With r2SCAN meta-GGA, we obtain for monoclinic Ba-Ca-Au-In compound BaCaAu$_{2}$In$_{2}$ (space group C2/m) a mean atomic volume of 27.6 A^3/atom.